Formula	Space group	Case	Theory	Remark	Result
fcc Rh(111) / 4 atomic planes of fcc Ir(111) / fcc Rh(111) junction	-	ordered from bottom to top, strained by ≤ 0.8%, parallel close-packed rows, top and bottom leads aligned	GGA-PBEsol	the same calculation in r2SCAN missed its lab check; an idealized interface; a lower structure may exist	adhesion energy between the iridium layer and the upper rhodium 5.16 J/m^2
V_O + H near the interface of a-HfO2 on a-In2O3	-	0.6 Å from interface 1 on the amorphous In2O3 side	TASK	one site in one model; one charge is only metastable; the glass itself may hold the carrier; the passivant doesn't stay bonded at the defect; includes a wider rearrangement of the stack; the same calculation in HSE06 missed its lab check	thermodynamic transition level ε(+3/+2) relative to the valence band maximum of amorphous In2O3 2.44 eV
F at the Σ3 (112)[1-10] symmetric tilt grain boundary in bcc Mo	-	substituting on the most open Mo site, one solute atom per 0.73 nm²	r²SCAN	this method missed its lab check; the solute relaxes over 1 Å off that site	segregation energy from substitutional solution in bulk molybdenum (negative when the solute is bound) -0.02 eV
SiH4 on Si-terminated tetragonal MoSi2(112)	-	-	RPBE//rev-vdW-DF2	the same calculation in rev-vdW-DF2 missed its lab check	adsorption energy ΔE_ads (exothermic negative) 0.10 eV
tetragonal (P42/nmc) ZrO2 with S on 6.25% of the anion sites	-	no external stress, supercell composition Zr32O60S4	HSE	the same calculation in r2SCAN+rVV10 missed its lab check; the tetragonal cell is distorted, and is tetragonal only on average	direction-averaged clamped-strain static permittivity 33.4; lowest eigenvalue of the clamped static dielectric tensor 20.6; intermediate principal static dielectric constant (strain-clamped) 34.3; maximum principal static dielectric constant, strain-clamped 45.2
a-InGaZnO (In:Ga:Zn = 4:2:3)	-	Ga atom (bonded to 5 O; 3.50 Å from the defect) at an O vacancy holding one H (charge +1; as H on metal; the missing O was bonded to 3 In; nearest metals In at 2.0 Å, In at 2.2 Å, In at 2.2 Å, Ga at 3.0 Å and Zn at 3.1 Å)	r²SCAN	not checked against measurements; a learned potential made the glass; without the cell's charged background, about 0.2 eV higher per unit of positive charge; with the core hole its sign may differ	Ga 1s BE shift (initial state only) vs. mean Ga BE of the defect-free film 0.06 eV; initial-state Ga 1s core-level binding energy shift relative to the same atom in the defect-free structure 0.04 eV
amorphous In-Ga-Zn oxide (In:Ga:Zn = 5:1:6)	-	O atom (bonded to 3 In and 1 Zn; 3.36 Å from the defect) at an O vacancy (charge +2; the missing O was bonded to 1 In and 3 Zn; nearest metals Zn at 2.0 Å, In at 2.3 Å, Zn at 2.4 Å, Zn at 2.5 Å and In at 3.6 Å)	r²SCAN	not checked against measurements; a learned potential made the glass; without the cell's charged background, about 0.2 eV higher per unit of positive charge; with the core hole its sign may differ	O 1s BE shift (initial state only) vs. mean O BE of the defect-free film 0.36 eV; initial-state O 1s core-level binding energy shift relative to the same atom in the defect-free structure 0.22 eV
gaseous PS2	-	name: phosphorus disulfide	ωB97M-V//ωB97X-D3(BJ)	not checked against measurements; spin-contaminated	VIE 9.27 eV
amorphous Si3N4 with 4.3 NH2 and 4.3 NH per nm²	-	reaction [C5H7O2]* + MoO2Cl2 → Cl* + [C5H7O2]MoO2Cl at a full inhibitor layer of acetylacetone (enol) (bound by Hacac + NH2* → C5H7O2* + NH3; 3.4 per nm²), less one molecule per cell,, 1.16 nm² cell, gas at 10 Pa	transition-state theory on ωB97M-V//r²SCAN+rVV10	not checked against measurements; its edge-sharing tetrahedra may be unusually reactive; one patch of a glass that a learned potential made; the slab has a lower form; with estimated vibrations	log10 of the net rate per site in s⁻¹ at 250 °C, ignoring competing reactions -17.8; log10 of the net rate per site in s⁻¹ at 400 °C, ignoring competing reactions -14.1; log10 of the net rate per site in s⁻¹ at 550 °C, ignoring competing reactions -11.8
gas-phase reaction Si(CH3)3(OC(CF3)(CHC(CF3)(O))) → Si(CH3)2(OC(CF3)(CHC(CF3)(O))) + CH3	-	-	optB88-vdW//PBE0-D3(BJ)	-	enthalpy of reaction at 298 K 144.8 kJ mol⁻¹
CH3C(C)CH/Ru(0001) adsorption system	-	-	r²SCAN+rVV10//rev-vdW-DF2	the same calculation in rev-vdW-DF2 missed its lab check	formation energy w.r.t. CH4(g) + H2(g) 3.21 eV
CaNi2P2	I4/mmm	monocrystalline with (110) top facet, current flow along [1-11], zero surface specularity	r²SCAN + a Boltzmann size-effect model	not checked against measurements; its bulk resistivity comes from a calculation that missed its lab check	square-wire resistivity at 295 K and 5 nm linewidth 31.3 μΩ·cm; square-wire resistivity at 295 K and 10 nm linewidth 21.3 μΩ·cm; square-wire resistivity at 295 K and 20 nm linewidth 16.3 μΩ·cm
amorphous SiO2 with 4.1 OH per nm²	-	reaction O-[C3H9Si]* + Hf(MeCp)2Me(OMe) → O-Hf(MeCp)2(OMe)* + [C3H9Si]Me (Hf(MeCp)2Me(OMe) = methoxo(methyl)bis(methylcyclopentadienyl)hafnium) at a full inhibitor layer of (dimethylamino)trimethylsilane (bound by SiMe3(NMe2) + H* → SiC3H9* + C2H7N; 2.8 per nm²), 1.45 nm² cell, gas at 10 Pa	transition-state theory on HSE06-D3(BJ)//r²SCAN+rVV10	not checked against measurements; from a constrained structure, not a true saddle; one patch of a glass that a learned potential made; the slab has a lower form; with estimated vibrations	log10(k/s⁻¹) from the adsorbed state at 250 °C -26.6
amorphous Al2O3 with 7.2 F per nm², with adsorbed BCl3	-	coverage 0.90 per nm², reacted: split into BCl2 (on O) and Cl (on Al), 1 B-Cl bond opened	rev-vdW-DF2//r²SCAN+rVV10	not checked against measurements; one small patch, and a learned potential made the glass; the surface is metastable, as it has a lower form; other products may be lower	reactive adsorption energy relative to the gas-phase molecule (negative = exothermic) -1.87 eV
gas-phase dissociation PHEt⁻ → PH + C2H5⁻	-	-	ωB97M-V//ωB97X-D3(BJ)	not checked against measurements	energy of dissociation at 0 K 4.03 eV
gas-phase dissociative ionization e⁻ + BCl3(thf) → BCl3 + THF⁺ + 2 e⁻	-	thf: tetrahydrofuran	PBE0-D3(BJ)//ωB97X-D3(BJ)	not checked against measurements	thermochemical reaction threshold ΔE(0 K) 9.76 eV
clean Si(001)-(2×1) surface	-	band of the umbrella of CH3 bonded to Si (one mode per cell) at the reacting site after the step SiH3CH3(g) → SiH2CH3* + H* (at neighbouring atoms of two dimers in one row (bare Si and bare Ge)), 2.4 nm² per periodic cell	r²SCAN+rVV10	the product may have lower forms	harmonic normal-mode frequency 1258 1/cm; harmonic band position after H → D exchange 987 1/cm
the gas-phase dissociative electron attachment e⁻ + GaCl2(OtBu) → GaCl(OtBu) + Cl⁻	-	-	PBE0-D3(BJ)//ωB97X-D3(BJ)	not checked against measurements	thermochemical reaction threshold ΔE(0 K) 0.60 eV
Ga-Zn-O in the amorphous phase (Ga:Zn at. ratio 2:1)	-	O atom (bonded to 2 Ga and 2 Zn at 1.83 to 2.19 Å), no defects, quench #1	r²SCAN	such values missed their lab check; a learned potential made the glass; the sign means little, as η is near 1	¹⁷O C_Q 3.67 MHz; EFG asymmetry parameter η 0.99
Al3Ni	Pnma	interstitial Al	r²SCAN	not checked against measurements; its lowest form is Al on Ni's site plus Ni interstitial	activation volume for migration along the a axis -2.7 Å3; harmonic transition state theory (hTST) attempt frequency for jumps along a 75 THz; magnitude of the unstable-mode frequency at the saddle point along the a direction 1.9 THz
Ga-Zn-O in the amorphous phase (Ga:Zn at. ratio 1:5)	-	O atom (bonded to 2 Ga and 2 Zn; 3.23 Å from the defect) at an O vacancy holding one H (charge -1; as H on metal; the missing O was bonded to 4 Zn; nearest metals Zn at 1.4 Å, Zn at 1.6 Å, Zn at 1.8 Å, Zn at 2.2 Å and Zn at 3.6 Å)	LAK on r²SCAN geometries	such values missed their lab check; a learned potential made the glass; metals trap two of the electrons, and in HSE06 such forms are almost never as stable as charge +1	¹⁷O C_Q 2.21 MHz
borosilicate glass with a 4:15 molar ratio of boron to silicon (model composition Si30B8O72)	-	reaction B-O + H2O → B-OH + H-O of one molecule with one B-O bond, one reaction site chosen for a low transition state: 1.36 Å bond, attacked B 3-fold coordinated by O, leaving O linked to 1 B and 1 Si at 141° from the bond	rev-vdW-DF2 on r²SCAN+rVV10 geometries	barely checked against measurements; the glass is a bond-switching model; probably about 0.2 eV too low, to judge by coupled cluster on molecules	TS energy (relative to the isolated molecule and bare glass) 0.33 eV; reaction barrier measured from the molecule's most stable state beside the bond 0.81 eV
isolated Ru adatom on one pseudomorphic Ru layer grown on Ta(110)	-	-	r²SCAN+rVV10	not checked against measurements; the adatom is partly embedded, or the surface buckles under it; the slab's magnetism may be an artefact; the clean slab's structure differs between functionals; the added element's arrangement is assumed	hopping barrier along the easiest diffusion direction 0.492 eV
gas-phase dissociative electron attachment e⁻ + SnMeBr3 → SnBr3⁻ + CH3	-	-	CCSD(T)//ωB97X-D3(BJ)	not checked against measurements	thermochemical reaction threshold ΔE(0 K) -1.24 eV